Calculated properties

[LAK on r2SCAN geometries] amorphous In-Ga-Zn oxide (In:Ga:Zn = 4:2:3), Zn atom (bonded to 4 O; 3.44 Å from the defect) at interstitial H (charge -1; as a hydroxyl; nearest metals Zn at 2.4 Å, Ga at 2.5 Å, Zn at 3.0 Å, In at 3.2 Å and Ga at 3.3 Å) (remark: such values missed their lab check; a learned potential made the glass; it may ionize in a larger cell; metals trap two of the electrons, and in HSE06 such forms are almost never as stable as charge +1; includes a lasting rearrangement of the glass): C_Q (e²qQ/h) of ⁶⁷Zn = 27.5 MHz
[r²SCAN] low-density amorphous InGaZnO4 (5.53 g/cm³), In atom (with a share of the trapped electrons; neighbours O at 2.12, 2.13 and 2.13 Å; nearest metal Zn at 2.58 Å; 3.79 Å from the defect) at an O vacancy holding one H (charge -1; as H on metal; the missing O was bonded to 1 Ga and 2 Zn; nearest metals Zn at 1.8 Å, Zn at 2.5 Å, Ga at 2.7 Å, Zn at 3.4 Å and Ga at 3.8 Å) (remark: such values missed their lab check, which had only other elements; a learned potential made the glass; metals trap two of the electrons, and in HSE06 such forms are almost never as stable as charge +1): C_Q(¹¹⁵In) = -211 MHz, quadrupole asymmetry parameter η = 0.13
[RPBE//rev-vdW-DF2] dissociation of adsorbed CH3CH into adsorbed CH3C and H on Mo/N-terminated β-Mo2N(001) (remark: not checked against measurements): reaction energy relative to isolated adsorbed species, without coadsorbate interactions = -0.54 eV
[rev-vdW-DF2] N(CH3)2(ads) on PtSi(011) (b < a < c setting) with outermost Si layer (remark: this method missed its lab check): formation energy referenced to gas-phase CH4, NH3 and H2 = 0.48 eV
[r²SCAN] NiAl (CsCl structure) Σ3 (112)[1-10] STGB containing Cl substituted for Ni, segregant areal density 1.24 nm^-2 (remark: not checked against measurements): energy of segregation from the same kind of site in bulk NiAl to the most stable site (negative if bound) = -0.62 eV
[B3LYP-D4/C-PCM] second transition state in the aqueous cleavage of the Si-H bond of Si(GeH3)F2-H (a cluster model of SiGe) by HF2⁻, 3 further explicit waters, etchant at 1 mol/L, associative path; at this point: Si-F forms and H transfer: Si–H_LG distance (LG: leaving group) = 1.483 Å, imaginary frequency magnitude = 204 cm-1, Si···F distance for the bond being formed = 2.275 Å, forming bond–leaving group bond angle = 78 degrees
[r²SCAN] cubic Mo (Im-3m), unsupported (100) film with a thickness of 3.94 nm, made, at 300 K, for charge transport in the [011] direction in a slab of 25 atomic planes (remark: not checked against measurements): ballistic conductance per unit width at E − EF = -0.2 eV = 41.3 G₀/nm, ballistic conductance per unit width at E − EF = -0.1 eV = 42.3 G₀/nm, ballistic conductance per unit width at E − EF = +0.1 eV = 40.8 G₀/nm, ballistic conductance per unit width at E − EF = +0.2 eV = 43.1 G₀/nm
[RPBE] Σ3 [1-10] tilt ATGB in fcc Cu with (771) and (113) terminating planes (remark: the same calculation in r2SCAN missed its lab check): grain boundary energy = 0.339 J/m^2
[harmonic transition-state theory on rev-vdW-DF2] the reaction SiHCH3* → CH3* + SiH* on W(110) (remark: this method missed its lab check on barriers): lg(k_fwd/s⁻¹) at 200 °C = 0.9, lg(k_fwd/s⁻¹) at 300 °C = 2.9, lg(k_fwd/s⁻¹) at 400 °C = 4.3, log10 of the reverse reaction rate per site in s⁻¹ at unit coverages and 300 °C = 2.7
[PBEsol (partly with r2SCAN force constants) + T-matrix and Boltzmann transport] GaN, B(Ga) defect, charge state 0, orientational average (remark: the same calculation in r2SCAN missed its lab check; from a small supercell, whose images affect the defect strongly): defect concentration at which κ_latt(300 K) is 10% below its defect-free value = 1.4e+19 per cm³, defect concentration at which κ_latt(300 K) is 50% below its defect-free value = 2.4e+20 per cm³
[ωB97X-D3(BJ)] gaseous RuMeF3⁻, quartet, anion of: trifluoro(methyl)ruthenium: Hirshfeld spin population on each F atom = 0.13
[HSE06 on r2SCAN geometries] 4H-SiC:As (P63mc, [As] = 1.3×10²¹ cm⁻³, 2.78% of Si sites), periodic supercell, dopant charge state q = 0, k site next to 4 C, undoped r2SCAN cell parameters, site point group 3m, SOC not included (remark: this method missed its lab check; another form is close in energy, and other methods may prefer it): Fermi energy referenced to the VBM = 3.436 eV, electron optical mass = 0.446 m₀, unscreened plasma energy ħω_p = 2.04 eV
[r²SCAN] AlN, Cl(N) defect, in the q = +2 charge state: off-centre shift of chlorine relative to the lattice site = 0.10 Å
[r2SCAN-D4//ωB97X-D3(BJ)] the gas-phase dissociative electron attachment e⁻ + HfCpBr2 → HfCpBr + Br⁻ (remark: not checked against measurements; a ground state's spin is unsure): thermodynamic energy threshold E_thr at 0 K = 1.40 eV
[PBEsol on rescaled r2SCAN geometries] orthorhombic NiSi (Pnma), F at a vacancy trap on the Ni sublattice, F neighboring 2 Si, incl. Ni vacancy formation, μ_F from F2(g), μ_Ni from pure Ni (remark: not checked against measurements): solution energy E_sol excluding zero-point energy = 0.91 eV, ZPE-corrected solution energy (ZPE from r2SCAN) = 0.93 eV
[harmonic transition-state theory on r2SCAN+rVV10//rev-vdW-DF2] H* + NbBr5* → HBr* + NbBr4* on Si-terminated NbSi2(10-12) (remark: the same calculation in rev-vdW-DF2 missed its lab check on barriers; a lower path, on which other bonds change too, may exist; probably too high; only an estimate, as no saddle converged; further bonds break past the saddle): 200 °C forward rate constant per site at unit coverages, log10(k/s⁻¹) = -1.8, 300 °C forward rate constant per site at unit coverages, log10(k/s⁻¹) = 1.1, 400 °C forward rate constant per site at unit coverages, log10(k/s⁻¹) = 3.1, log10 of the reverse reaction rate per site in s⁻¹ at unit coverages and 300 °C = 6.7
[r2SCAN+rVV10] pristine Ru(0001), RuO4 adsorbed on a full inhibitor layer of CF3COOH (bound by CF3COOH → C2O2F3* + ½ H2; 6.3 per nm²), supercell area of 1.57 nm² (remark: not checked against measurements; it binds more strongly between the inhibitors): adsorption energy for molecular (undissociated) adsorption, negative if favorable = -0.30 eV
[HSE] monoclinic HfZrO4 (Pc), Co(Hf) defect, overall spin moment 4 μB when the defect charge is +1, 5 μB when it is 0, metastable arrangement when it is +1 (remark: the same atoms are lower as another defect; may be a broken-symmetry spin state; the host also self-traps holes; from an extrapolated curve; such barriers missed their lab check, and real ones can be far lower): classical hole trapping barrier from configuration-coordinate potential energy curves, defect charge 0 before capture = 0.09 eV, Marcus barrier height for hole trapping at the defect with charge 0 = 0.10 eV
[transition-state theory on optB88-vdW//r2SCAN+rVV10] amorphous HfO2 with 6.7 F per nm², MoF6 adsorbed, 1.19 nm² cell, gas at 10 Pa (remark: not checked against measurements; includes a rearrangement of the surface; one patch of a glass that a learned potential made; the slab has a lower form): log10 θeq of the intact molecule at 250 °C, neglecting reactions = -2.4
[r2SCAN ΔSCF on HSE06 geometries] a-Al2O3/a-InGa3Zn2O8 stack, Zn atom (bonded to 5 O at 1.90 to 2.12 Å; 3.6 Å into the amorphous InGa3Zn2O8 from the interface) in a stack (remark: atoms' shifts narrowly missed their lab check; one small model of the interface): Zn 2p binding energy shift relative to the average inside the amorphous InGa3Zn2O8 = 0.05 eV
[r2SCAN on r2SCAN+rVV10 geometries] Si46N32C26H28 model of a-SiCN:H at 21 at% H, reaction Si-C + NH3 → Si-NH2 + H-C of one molecule with one Si-C bond, scissile bond 1.96 Å, one site picked for a low-lying TS, Si reaction center bound to 1 H and 3 C, departing C bound to 4 Si at 87°, 99° and 117° from the scissile bond (remark: not checked against measurements; the glass is a bond-switching model; this glass's gap and easiest reactions may be those of defects): pre-reactive complex energy relative to the separated reactants (free molecule and empty glass) = -0.07 eV
[PBEsol on r2SCAN geometries] tetragonal Sn (I41/amd), glide by [001] on the (110) slip plane (remark: not checked against measurements): unstable stacking energy, atoms relaxed only perpendicular to the fault plane = 247 mJ/m²
[r2SCAN-D4//ωB97X-D3(BJ)] gas-phase dissociative electron attachment e⁻ + SnCl3(NHMe) → SnCl3⁻ + NHMe (remark: not checked against measurements): thermodynamic energy threshold E_thr at 0 K = -1.54 eV
[r²SCAN] Al solute atom at the [001] symmetric tilt Σ5 (310) grain boundary in face-centred cubic Rh, most stable solute configuration, Γ = 1/0.91 atoms/nm²: shortest Al-Rh distance from the solute = 2.42 Å, net atomic charge of the Al solute (Bader) = 2.11 e, atomic volume of the Al solute (Voronoi) = 13.9 Å³
[DD-PBE0] single O2 molecule in an interstitial position in amorphous 1:3 In-Zn oxide, void-adjacent site where it sits as triplet O2 in charge state 0, one O not bonded to any metal, the other bonded to Zn at 2.47 Å (remark: a learned potential made the glass; not checked against measurements, and a related check on crystals missed; one site in one model; includes a lasting rearrangement of the glass): effective Hubbard correlation energy U of the defect = 0.31 eV
[rev-vdW-DF2] substitutional Sb at the Co site 0.9 Å below the Co/Si-terminated CoSi(100) surface, Sb moves off-site on relaxation (remark: this method missed its lab check on pure metals; the clean slab may be magnetic): incorporation energy of Sb in place of Co (Sb supplied by gaseous SbH3 minus 3/2 H2, removed atom added to the ferromagnetic Co crystal) = -1.26 eV
[TASK on r2SCAN geometries] gallium-doped germanium (Fd-3m) with a substitutional dopant concentration of 8.1×10²⁰ cm⁻³ (1.85 at.%), periodic charge-neutral doping, pristine r2SCAN lattice constants, SOC not included, using the L-valley conduction band edge (remark: the same calculation in HSE06 missed its lab check): blue shift of the absorption edge = 0.688 eV, optical effective mass of the valence-band holes = 0.274 m₀, unscreened plasma energy ħω_p = 2.02 eV
[transition-state theory on optB88-vdW//r2SCAN+rVV10 (no better than guessing on published processes)] pristine Mo(110) against a methylated amorphous SiO2 model of SiOCH bearing 2.8 Si-CH3 and 1.4 OH groups per nm², initial uptake of bis(ethylcyclopentadienyl)ruthenium after the inhibitor bis(dimethylamino)dimethylsilane (100 Pa; a layer with a one-molecule gap in each cell wherever it stays, which leaves SiOCH with none), p_precursor = 10 Pa (remark: r2SCAN+rVV10 missed its lab check on sticking probabilities; first steps on ideal surfaces, not a film's selectivity; one patch of a glass that a learned potential made; the slab may have a lower form; this approach missed its lab check on selectivity; uptake on Mo(110) may be too high; uptake on SiOCH may be too high): log10 of the Mo(110)/SiOCH uptake rate ratio at 250 °C = 14.7, log10 of the Mo(110)/SiOCH uptake rate ratio at 350 °C = 12.4
[harmonic transition-state theory on optB88-vdW//rev-vdW-DF2] reaction Co(Cp)* → Co* + (Cp)* on Si-terminated CoSi2(111) (remark: the same calculation in rev-vdW-DF2 missed its lab check on barriers): lg(k_fwd/s⁻¹) at 200 °C = -0.6, lg(k_fwd/s⁻¹) at 300 °C = 1.7, lg(k_fwd/s⁻¹) at 400 °C = 3.4, log10 of the reverse reaction rate per site in s⁻¹ at unit coverages and 300 °C = 11.5
[LAK] rhombohedral CdMo6S8 (R-3), r2SCAN lattice parameters and atomic positions: product of bulk resistivity and electron mean free path for current along a, with constant mean free path = 33.3 ×10⁻¹⁶ Ω m², c-axis ρ₀λ figure of merit in the constant-mean-free-path approximation = 27.9 ×10⁻¹⁶ Ω m², ρλ (constant λ, from direction-averaged σ) = 31.3 ×10⁻¹⁶ Ω m²
[transition-state theory on HSE06-D3(BJ)//r2SCAN+rVV10] (100)-oriented Si0.5Ge0.5 with a 2×1 surface whose dimer atoms each carry one H, etch step (*Si)2Ge(OH)2 + H2O(g) + H2O(g) → (*Si)Ge(OH)3 + *SiH + H2O(g) (H2O breaking the Ge-Si back bond, with a second H2O as the proton's relay; once the site has reacted with 1 H2O), at the Ge atom initially bonded to two O (1.79, 1.81 Å) and two Si (2.40, 2.41 Å), 2.40 Å bond cleaved, 1.22 nm² surface cell (remark: r2SCAN+rVV10 missed its lab check on barriers; one random arrangement of the alloy): log₁₀ of the surface reaction rate constant k (s⁻¹) from the adsorbed state at 25 °C = -25.3, log₁₀ of the surface reaction rate constant k (s⁻¹) from the adsorbed state at 250 °C = -9.5, log₁₀ of the surface reaction rate constant k (s⁻¹) from the adsorbed state at 600 °C = -1.1
[PBE0-D3(BJ)//ωB97X-D3(BJ)] gas-phase reaction MoH2Cp2 + Si(NH2)4 → MoH(NH2)Cp2 + SiH(NH2)3, second reactant: a molecular model of an amino group; surface modeled: silicon nitride (remark: not checked against measurements): H(products) − H(reactants) at 298 K = 138.9 kJ mol⁻¹